Simulation summary

Compound, Symmetry, System, Method, Result, experiment
elpasolite Cs2NaYBr6, Fm-3m, -, DFT (r2SCAN), calculated density 3.914 g/cm³; mean NN distance 3.036 Å; lattice parameter along the a axis 11.33 Å; ⟨d⟩ from the Br site to its 2 NNs 2.833 Å, "a = 11.301 Å (elpasolite (cubic K2NaAlF6 type), powder X-ray diffraction); Cs2NaYBr6 (Fm-3m): density 3.9 g/cm³ (Ce-doped)"
γ-TiAl, P4/mmm, "+3% biaxial strain in the (001) plane, other dimensions held", DFT (r2SCAN), "density of electronic states g(E) within roughly 0.2 eV on either side of the Fermi level 0.843 states/eV per atom; average Fermi velocity 3.931 10⁵ m/s; unscreened plasma energy averaged over polarisation directions 4.813 eV; in-plane Drude plasma frequency 4.998 eV; ħω_p,c 4.421 eV; directionally averaged resistivity–mean free path product 9.367 10⁻¹⁶ Ω m²", -